Simulation summary

Task: estimate the RPBE//rev-vdW-DF2 result for AlH(CH3)2Cl(ads) → AlH(CH3)2(ads) + Cl(ads) on Al-terminated γ-TiAl(110) (remark: this method puts whole depositions too far uphill; a bond is so stretched that an adsorbate may be little more than its pieces).
Answer: reaction energy (each species adsorbed separately) 0.04 eV

Task: estimate the a collision-limit estimate on ωB97M-V//PBE0-D3(BJ) result for the gas-phase reaction SiF3(hmds) → SiF3 + hmds (hmds: bis(trimethylsilyl)amido) (remark: not checked against measurements).
Answer: log10 of an upper bound on the high-pressure rate constant in s⁻¹ (200 °C) -37.6, log10 of an upper bound on the high-pressure rate constant in s⁻¹ (300 °C) -27.4 and log10 of an upper bound on the high-pressure rate constant in s⁻¹ (400 °C) -20.3

Task: estimate the r²SCAN ΔSCF on r²SCAN+rVV10 geometries result for an S atom (bonded to H and C, and to 2 Ru of the surface) of intact adsorbed MeSH on pristine Ru(0001) (surface concentration Γ = 0.99 nm⁻²) (remark: not checked against measurements; at best metastable, as a reacted form is lower).
Answer: core-level S 2p3/2 binding-energy shift (relative to S bonded to H and C in gaseous MeSH, after adding the adsorbate-free surface's work function) -0.25 eV, initial-state part of the S 2p3/2 shift (relative to S bonded to H and C in gaseous MeSH, after adding the adsorbate-free surface's work function) 3.32 eV and final-state (screening) part of the S 2p3/2 shift (relative to S bonded to H and C in gaseous MeSH, after adding the adsorbate-free surface's work function) -3.57 eV

Q: What does DFT-HSE06 give for V_O–F complex near the a-HfO2/a-InGaZn4O7 interface (1.8 Å deep in a-InGaZn4O7, measured from interface 1) (remark: one site in one model)?
A: The net spin moment (charge state +1) is 0.00 μB, the length of the F atom's shortest bond, to Ga (charge state +1) is 1.864 Å and the intrinsic atomic orbital (IAO) charge of the F atom (charge state +1) is -0.54 e.

Q: What does harmonic transition-state theory on optB88-vdW//rev-vdW-DF2 give for MoI* + * → Mo* + I* on Mo(321), with * a surface site (remark: the same calculation in rev-vdW-DF2 missed its lab check on barriers)?
A: The log10 of the forward rate constant in s⁻¹ (200 °C) is 10.4, the log10 of the forward rate constant in s⁻¹ (300 °C) is 10.7, the log10 of the forward rate constant in s⁻¹ (400 °C) is 11.0 and the log10 of the backward rate constant in s⁻¹ (300 °C, per site at unit coverages) is 11.4.

Q: What does r²SCAN + T-matrix and Boltzmann transport give for Sb replacing In in zinc-blende InP in F-43m, cubic (1 × 10²⁰ cm⁻³ defects in the +1 charge state, 1 unpaired electron each, excluding scattering by free carriers) (remark: this method missed its lab check on dopants that give free carriers; the defect's scattering is probably a little low; leaves out scattering by the defect's spin or reorientation)?
A: The mean phonon-defect scattering rate from the force-constant change alone (0.5 THz) is 0.42 ns⁻¹, the mean phonon-defect scattering rate from the force-constant change alone (1 THz) is 15 ns⁻¹, the mean phonon-defect scattering rate from the force-constant change alone (1.5 THz) is 120 ns⁻¹, the mean phonon-defect scattering rate from the force-constant change alone (2 THz) is 42 ns⁻¹ and the mean phonon-defect scattering rate from the force-constant change alone (3 THz) is 17 ns⁻¹.

Q: What does PBE0-D3(BJ)//ωB97X-D3(BJ) give for the gas-phase DEA channel Al(SH)2 + e⁻ → Al(SH) + SH⁻ (remark: not checked against measurements)?
A: The thermochemical threshold energy at 0 K is 0.23 eV.

Task: estimate the PBEsol on r²SCAN geometries result for Rh on Ta's site in amorphous Ta50N32O18 (mean over sites) (remark: not checked against measurements; a learned potential made the glass; some hops end in hardly any well; some hops differ from the host atom's; sites were chosen for an easy hop of the host's atom).
Answer: activation energy of the vacancy hop relative to Ta's own (barrier difference less binding) 0.27 eV